First-principles data

PBEsol run on Rb2TlNO4 (space group Imm2) finished: mean electron effective mass = 0.83 m_e
r2SCAN run on MgIn2PbCl6 (space group R3) finished: mean electron effective mass = 0.98 m_e
PBEsol run on BaCu2SiSe2Te2 (space group C2, monoclinic) finished: mean electron effective mass = 0.47 m_e
r2SCAN run on Ca2C3 (space group C2/m, monoclinic) (remark: doubtful) finished: mean electron effective mass = 0.55 m_e